Calculated properties

According to r2SCAN meta-GGA, the (210) surface of ZrRhAs (Pnma) has a work function of 4.1 eV.
At the r²SCAN+D4 level, the (0001) facet of trigonal Sc2TaS6 (P-31m) shows a work function of 6.8 eV.
At the r2SCAN meta-GGA level, the (12-2) facet of monoclinic TiVMoN3 (P21/m) shows a work function of 3.6 eV.
According to r2SCAN meta-GGA, the (0001) facet of rhombohedral Sc2Zr5N8 (R-3m) has a work function of 6.2 eV.
At the r2SCAN meta-GGA level, the (100) facet of cubic ScZrC (F-43m) shows a work function of 3.1 eV.
According to r2SCAN meta-GGA, the (0001) facet of hexagonal Zr4AlC2 (P63/mmc) has a work function of 4.5 eV.
At the r2SCAN meta-GGA level, the (10-11) facet of rhombohedral ThNiCu2 (R-3m) (spin polarisation off) shows a work function of 3.0 eV.
According to r2SCAN meta-GGA, the (010) facet of orthorhombic Ca5LaGe3 (Imm2) has a work function of 2.3 eV.
At the r2SCAN meta-GGA level, the (10-17) surface of RbThS2 (R-3m) shows a work function of 1.4 eV.
According to r2SCAN meta-GGA, the (10-10) facet of hexagonal AuHf3N2 (P63/mmc) has a work function of 3.5 eV.
At the GGA-PBEsol level, the (211) facet of cubic VW (Pm-3m) shows a work function of 4.2 eV.
At the r2SCAN meta-GGA level, the (010) facet of orthorhombic Hf3Au4Sn4 (Pmn21) shows a work function of 3.8 eV.
According to r2SCAN meta-GGA, the (102) surface of Ni2AlSi (P4/mmm) (no spin) has a work function of 4.9 eV.
At the r2SCAN meta-GGA level, the (11-21) surface of MnNi2Al3 (P-3m1) shows a work function of 4.1 eV.
According to r²SCAN+rVV10, the (0001) facet of trigonal InZr2AsTe2 (P-3m1) has a work function of 3.6 eV.
According to r2SCAN meta-GGA, the (0001) facet of trigonal RaHf2N3 (P-3m1) has a work function of 2.8 eV.
According to r2SCAN meta-GGA, the (001) facet of tetragonal LuPt5Si (P4/mmm) has a work function of 5.1 eV.
At the r²SCAN+rVV10 level, the (10-17) facet of rhombohedral BaYb4Te5 (R-3m) shows a work function of 2.6 eV.
At the r2SCAN meta-GGA level, the (01-13) facet of trigonal MgZrAs2 (P-3m1) shows a work function of 4.0 eV.
At the r2SCAN meta-GGA level, the (0001) facet of rhombohedral In2Zr6N3S6 (R-3) shows a work function of 4.0 eV.
At the r2SCAN meta-GGA level, the (111) facet of CrB-type ZrAl (Cmcm) shows a work function of 4.1 eV.
According to r2SCAN meta-GGA, the (101) facet of orthorhombic FeNiP (Pnma) has a work function of 4.5 eV.
At the r2SCAN meta-GGA level, the (001) facet of tetragonal Ba5O4 (I4/m) shows a work function of 2.3 eV.
At the r2SCAN meta-GGA level, the (105) facet of tetragonal TiSi2 (I41/amd) shows a work function of 4.6 eV. In experiments on TiSi2 (Fddd), the work function is 3.95 eV.
According to r2SCAN meta-GGA, the (103) facet of tetragonal LaRh2P2 (P4/nmm) has a work function of 3.6 eV.
At the r2SCAN meta-GGA level, the (10-12) surface of SrBeSi (P63/mmc) shows a work function of 3.2 eV.
At the r2SCAN meta-GGA level, the (110) facet of tetragonal TiCr2 (I4/mmm) shows a work function of 4.5 eV.
At the r2SCAN meta-GGA level, the (105) facet of tetragonal Mn3Co4Al (I4/mmm) shows a work function of 4.0 eV.
According to r2SCAN meta-GGA, the (101) facet of orthorhombic Fe3Co2B2 (Cmmm) has a work function of 5.0 eV.
According to r²SCAN+rVV10, the (0001) surface of Zr4In2C3 (P-3m1) has a work function of 4.3 eV.
According to r2SCAN meta-GGA, the (10-15) facet of hexagonal K2Br (P63/mmc) has a work function of 2.2 eV.
At the GGA-PBEsol level, the (131) facet of orthorhombic ordered Ta1.5Nb0.5Si (Cmmm) shows a work function of 4.4 eV.